First-principles data

Formula	Symmetry	Theory	Elastic constant C44 [GPa]	Poisson's ratio (Hill)	Aggregate compressional wave velocity V_P [km/s]	v_t (polycrystal) [km/s]	Elastic Debye temperature θ_D [K]	observed
ScAgGa	P-6m2	MACE-MPA-0 (machine-learned potential)	32.65	0.275	4.534	2.526	314.9	-
CdBe2Zn2Se5	R3m	SevenNet-l3i5 (machine-learned potential)	19.79	0.323	4.246	2.173	257.4	-
Ag2HgSnSe4	I-42m	SevenNet-l3i5 (machine-learned potential)	15.46	0.377	3.089	1.373	149.6	-
Cu2GeSe3	P31m	PET-OMat-S (machine-learned potential)	14.77	0.387	3.801	1.633	194.4	Cu2GeSe3 (Imm2): transverse speed of sound = 2.41 km/s (298 K, ultrasonic), Debye temperature = 168 K; Cu2GeSe3 (high-temperature cubic, F-43m): longitudinal speed of sound = 4.02 km/s (polycrystal, ultrasonic)